DFT results

According to r²SCAN + spin-orbit coupling, holes in CaAl2Si2O8 [P21] (remark: The holes are so heavy that they may hop rather than move in bands, which the calculation assumes) has a Seebeck coefficient at 900 K (doping 1e+18 per cm³) of 806 μV/K, a Seebeck coefficient at 900 K (doping 1e+19 per cm³) of 608 μV/K, a Seebeck coefficient at 900 K (doping 1e+20 per cm³) of 410 μV/K and a Seebeck coefficient at 900 K (doping 1e+21 per cm³) of 214 μV/K.